First-principles data

Compound  Space group  Method  Result
Mn₄Si₅O₁₅  P1̄, no. 2  r2SCAN+U shifted to the HSE06 gap  589 nm index of refraction with vibration direction nearly normal to (001) 1.80; real part of the refractive index at 589 nm with the electric field 26° off the b axis 1.81; n (λ = 589 nm, E at 30° to a) 1.84
ScPtAlSi  Cmc2₁, no. 36  DFT (r2SCAN)  ε2^inter(3 eV) 15; ε2^inter(5 eV) 9.3
La₁₂Ni₆Ge  Im3̄, no. 204  DFT (r2SCAN)  Ge 4s orbital occupancy per atom 1.5; DOS-weighted average of E − EF over occupied Ge 4s states -7.95 eV; Ge 4p orbital occupancy per atom 3.0; DOS-weighted average of E − EF over occupied Ge 4p states -1.76 eV
Y3Ir2Ga  P4/mmm  DFT (r2SCAN)  400–700 nm absorption cross section per volume of a sphere in water in the small-particle limit 20 μm²/μm³; 700–1350 nm absorption cross section per volume of a sphere in water in the small-particle limit 5.0 μm²/μm³
CaY₂In₂  P4/mbm, no. 127  DFT (r2SCAN)  shear modulus 28.9 GPa; E-modulus 73.0 GPa; Poisson's ratio 0.27; ρ_calc 5.05 g/cm3; K 51.6 GPa; universal anisotropy index A^U 2.2
V₂O₄F  Cc, no. 9  r2SCAN+U shifted to the HSE06 gap  n(589 nm, E nearly ⊥ ac) 2.02; n (λ = 589 nm, E at 27° to a) 2.09; 589 nm refractive index for polarization 51° off the c-axis 2.25
Ti4Ta2Nb2Mo  P-1  DFT (r2SCAN)  minimum Ti–Mo interatomic distance 2.63 angstrom; minimum Ta–Mo interatomic distance 2.72 angstrom; minimum Ta–Nb interatomic distance 2.78 angstrom
InSn₂GeTe₄  P2/m, no. 10  r2SCAN+rVV10  formation enthalpy -0.23 eV per atom
IrCuGe4  I4/mcm  DFT (r2SCAN)  Ir 5d orbital occupancy per atom 8.0; DOS-weighted average of E − EF over occupied Ir 5d states -4.09 eV; Cu 3d orbital occupancy per atom 9.7; DOS-weighted average of E − EF over occupied Cu 3d states -3.43 eV; Ge 4s orbital occupancy per atom 1.5; DOS-weighted average of E − EF over occupied Ge 4s states -8.92 eV
CaNiNb₂N₄  Cmcm, no. 63  DFT (r2SCAN)  plasma energy 1.90 eV; Fermi velocity vF (rms) 2.22 ×10⁵ m/s; interconnect figure of merit ρλ 34.1 ×10⁻¹⁶ Ω m²; minimum plasma frequency 1.24 eV; max. plasma freq. 2.24 eV; product of bulk resistivity and mean free path (ρ0λ) along the optimal axis 23.3 ×10⁻¹⁶ Ω m²
Zr₅InSb₂  I4/mcm, no. 140  DFT (r2SCAN)  dNN(In–In) 2.83 angstrom; dNN(Zr–Zr) 2.83 angstrom; minimum Zr–Sb interatomic distance 2.95 angstrom
Sr(N₃)Br  P2₁/m, no. 11  DFT (r2SCAN)  density-of-states mass of conduction electrons 1.2 m₀; conduction band effective density of states Nc at room temperature 3.4e+19 cm^-3; energy separation to the next conduction band 0.09 eV; hole eff. mass 1.9 m₀; m*_DOS,h 5.9 m₀; valence band effective density of states Nv at room temperature 3.6e+20 cm^-3